Computed values

We ran r2SCAN on HSE06 geometries on B-site C next to a H interstitial in h-BN (No. 194) (at the measured lattice, charge +1, spin 1/2, about C3v symmetry, nucleus: B with 3 N at 1.43 to 1.47 Å, 2.9 Å from the atom with the most spin, mean of 6 alike) (remark: this charge is never the stable one) and found that its ¹¹B quadrupolar coupling constant C_Q is 3.59 MHz and its spin density integrated over the atom's Voronoi cell is -0.001 electrons.